crystal & symmetry & case & theory & remark & result \\
\hline
FeCo3 & R-3m & - & HISS & - & density of states within about 0.2 eV of the Fermi level 0.139 states/eV per atom; spin polarisation near the Fermi level 45.38 %; largest spin moment on one atom 3.338 μB \\
WPtAg & P4/nmm & - & vdW-DF3-opt1 & - & density of states within about 0.2 eV of the Fermi level 0.416 states/eV per atom \\
Ta2PtPd & Cmmm & +0.5% biaxial strain in the (001) plane & LAK & - & density of states within about 0.2 eV of the Fermi level 0.608 states/eV per atom; mean Fermi velocity 5.521 10⁵ m/s; energy relative to the unstrained cell 1.113 meV/atom; mean in-plane stress, positive in tension 2.277 GPa \\
AlLaSn & P6_3/mmc & - & GGA-PBEsol & doubtful & density of states within about 0.2 eV of the Fermi level 0.253 states/eV per atom \\
HfTaMo2C4 & Cmmm & - & r²SCAN & - & density of states within about 0.2 eV of the Fermi level 0.411 states/eV per atom \\
Ta3NbW2Ag2 & Pmm2 & - & HSE & - & density of states within about 0.2 eV of the Fermi level 0.666 states/eV per atom \\
BaCdSn & P6_3/mmc & - & PBEsol+SOC & - & density of states within about 0.2 eV of the Fermi level 0.225 states/eV per atom \\
GaP3 & R-3m & - & optPBE-vdW & - & density of states within about 0.2 eV of the Fermi level 0.159 states/eV per atom \\